Compound & Symmetry & System & Theory & Remark & Result \\
\hline
6H-silicon carbide & P6₃mc, No. 186 & Sb at the Si position (Sb(Si)) (site 1 of 3), Sb doping level: 16.7% & DFT-PBE & - & lattice parameter a 3.154 Å; c lattice constant 17.29 Å; average of the 4 shortest interatomic distances from the doping site 2.390 Å; lattice volume change on a per-atom basis 18.24 % \\
hexagonal tungsten phosphide & P6̄m2, No. 187 & (112̄0) surface, t_film = 8.0 Å & revPBE & - & DOS within ~0.2 eV of E_F 0.709 states/eV per atom \\
hexagonal tungsten mononitride & P6₃/mmc, No. 194 & - & WC & - & DOS within ~0.4 eV of E_F 0.332 states/eV per atom \\
tetragonal indium monotelluride & - & (101) surface, t_film = 11.0 Å & DFT-PBE & - & surface formation energy 0.29 J/m² \\
dreyerite (bismuth vanadate) & - & (110) surface, t_film = 5.2 Å & DFT-HSE06 & - & ionization potential 8.82 eV \\
In3Ga2As5 & Imm2 & - & DFT-r2SCAN & - & theoretical lowest direct bandgap 0.249 eV \\
Pb2ZrTiO6 & P4mm & Bi substituting for Pb (site 2 of 2), 1 in 8 & vdW-DF-cx & doubtful & total magnetization of the cell 0.925 μ_B; largest local magnetic moment (spin contribution) 0.219 μ_B \\
tetragonal AgBiOTe & P4/nmm, No. 129 & - & DFT-PBEsol & - & compression modulus 76 GPa \\
trigonal Ti₃GeO₈ & P3m1, No. 156 & - & HSEsol & - & theoretical band gap 5.06 eV \\
α-tin monoxide & P4/nmm, No. 129 & neutral Sn vacancy (V(Sn)), 32-atom supercell at -0.75% equibiaxial strain parallel to (001), O-rich growth conditions & SevenNet-l3i5 (machine-learned potential) & doubtful: it includes the strain energy of another functional's geometry & formation energy -1.12 eV \\
PbGe3Te4 & Cm & - & DFT-PBEsol & doubtful & hole conductivity effective mass (directional harmonic mean) 0.101 m_e \\
orthorhombic GeSiO₄ & Cmmm, No. 65 & (010) surface, t_film = 15.3 Å & DFT (LDA) & - & ionization potential 8.00 eV \\
orthorhombic NbTaTi₂Si₄ & Pmmm, No. 47 & - & optB88-vdW & - & DOS within ~0.4 eV of E_F 0.509 states/eV per atom \\
tetragonal PtCdPb & P4/nmm, No. 129 & (100) surface, t_film = 7.1 Å & DFT-PBE & - & average distance from each atom to its closest neighbor 2.789 Å; separation of the film's two opposite outermost atomic planes 5.339 Å; minimum atomic pair distance r_min 2.711 Å \\
ScInSi2O7 & C2 & - & DFT (LDA) & doubtful: it includes the strain energy of another functional's geometry & ΔH_f -3.06 eV/atom \\
hexagonal TaMoSe₄ & P6̄m2, No. 187 & As at the Se position (As(Se)) (next to 3 Ta), 1-in-16 replacement & DFT-PBE & - & DOS within ~0.4 eV of E_F 0.378 states/eV per atom \\
Mg3Cu5 & Amm2 & (010) surface, 12.0 Å film & DFT (LDA) & - & work function φ 4.44 eV \\
3R-MoSSe & - & 2D sheet, 4L & SCAN & doubtful & work function φ 5.98 eV \\
6R-TaS2 & R3m & neutral S vacancy (site 1 of 4), 24-atom cell & r2SCAN+SOC & - & DOS within ~0.4 eV of E_F 0.459 states/eV per atom \\
trigonal BaCaMg₈Y₂ & P3m1, No. 156 & - & PET-MAD-S 1.6 (machine-learned potential) & - & volume 28.6 A^3/atom \\
rhombohedral RbKSn₈P₆O₂₄ & R3, No. 146 & - & LAK & - & ΔH_f -2.19 eV/atom \\
monoclinic Pt₄Pd & C2/m, No. 12 & (100) surface, t_film = 4.0 Å & EAM (force field) & - & surface formation energy 2.41 J/m² \\
trigonal GaAlN₂ & P3m1, No. 156 & (112̄0) surface, t_film = 7.9 Å & HSE06@PBE & - & theoretical lowest direct bandgap 3.420 eV \\
TaW2Mo2 & Fmm2 & - & PET-OMAD-S (machine-learned potential) & - & compression modulus 256 GPa \\